Measurements on unstrained Bi2O3 (β, tetragonal, P-421c) find a band gap of 2.58 eV.
Task: estimate the GW (G0W0 from r2SCAN) result for ε-Bi₂O₃ in Pccn (+2% uniaxial strain along [100]).
Answer: theoretical minimum vertical band gap 3.247 eV and median energy of optical excitations 7.070 eV

Task: estimate the LDA+U result for CsPuCO₅ in P6₃/mmc.
Answer: mean atomic volume 15.5 Å³ per atom

Q: What does rSCAN give for CrHfCN in R3m (remark: not the ground state)?
A: The magnetization M is 0.66 μB/atom.

Q: What does HSE06 hybrid DFT give for B₃P₂As in Pmm2?
A: The theoretical minimum vertical band gap is 2.080 eV.

Task: estimate the HSEsol result for Sn₃Cl₄Br₂ in P3̄m1.
Answer: theoretical minimum vertical band gap 3.013 eV

Q: What does PET-OMat-S (machine-learned potential) give for Sr₂V₂O₇ in C2/m (remark: without LO-TO splitting)?
A: The highest Γ-point phonon frequency is 885 1/cm.

Q: What does GGA-PBEsol give for C₁₀H₁₀O₄Te₂ in P1̄ (remark: doubtful: it includes the strain energy of another functional's geometry)?
A: The heat of formation is -0.27 eV atom⁻¹.

Task: estimate the r2SCAN+D3(BJ) result for VPtS₄ in Cm (spins up-up-down).
Answer: largest on-site spin moment 1.094 Bohr magnetons and energy relative to the ferromagnetically initialized solution 46.70 meV per V atom

Q: What does TASK give for PrSeCl in P4/nmm (on the lattice of PrTeCl)?
A: The magnetization M is 0.67 μB/atom.

Q: What does HSE06+D3 give for C4H12Si in Pnma (at 4 GPa)?
A: The theoretical energy gap is 7.94 eV.

Task: estimate the MACE-MPA-0 (machine-learned potential) result for CoNi2Al8 in P-1.
Answer: heat of formation -0.31 eV atom⁻¹

Q: What does revTPSS give for CdMoN2 in P63mc (-1.5% uniaxial strain along [0001])?
A: The electronic density of states near the Fermi level (within about 0.2 eV) is 0.135 states/eV per atom.

Task: estimate the GFN1-xTB (tight binding) result for NbPt2S4Se2 in C2/m (at 6 GPa).
Answer: electronic density of states near the Fermi level (within about 0.2 eV) 0.739 states/eV per atom

Q: What does WC give for Mo₄HfSiN₂ in P6̄m2?
A: The electronic density of states near the Fermi level (within about 0.2 eV) is 0.781 states/eV per atom.

Task: estimate the OFR2 result for Ag2O3 in Fdd2 (+3.38% shear strain between [010] and [001]).
Answer: theoretical minimum vertical band gap 0.746 eV

Q: What does HSE06 hybrid DFT give for NaAg₂AlF₆ in Fm3̄m?
A: The lattice constant a is 8.001 Å, the ρ is 4.925 g cm⁻³, the average nearest-neighbour interatomic distance is 2.050 Å, the shortest bond length from F to its first coordination sphere is 1.806 Å and the longest F bond length in the first coordination shell is 1.806 Å.

Task: estimate the r2SCAN meta-GGA result for Mg2InSbO6 in R3 (-2% uniaxial strain along [0001]).
Answer: theoretical energy gap 3.09 eV

Q: What does rVV10 give for C8H10FNO in P-1 (remark: doubtful)?
A: The harmonic mean of the directional hole effective masses is 7.319 m₀.

Q: What does r2SCAN meta-GGA give for Y5Rh2O12 in C2/m (at 4 GPa)?
A: The mean atomic volume is 12.8 Å³ per atom.

Experimentally, CaO (phase not stated) has an electron mass of 0.5 m_e (700 K, Hall mobility).
Task: estimate the HSE12 result for CaO.
Answer: electron effective mass m* 0.54 m₀

Task: estimate the r2SCAN meta-GGA result for Heusler MnNi₂Sb in Fm3̄m.
Answer: lowest q = 0 optical phonon frequency ν_opt (minus sign if imaginary) 118.9 1/cm

Q: What does r2SCAN meta-GGA give for Pb2AlGaSn2H2 in P3m1?
A: The mean atomic volume is 21.5 Å³ per atom.

Q: What does vdW-DF-cx give for BaPdSb₂ in Cmcm (remark: doubtful)?
A: The electronic density of states near the Fermi level (within about 0.2 eV) is 0.321 states/eV per atom.

Task: estimate the GGA-PBEsol result for MgZn₆S₆Se in R3m (at 1.5 GPa).
Answer: mean atomic volume 19.7 Å³ per atom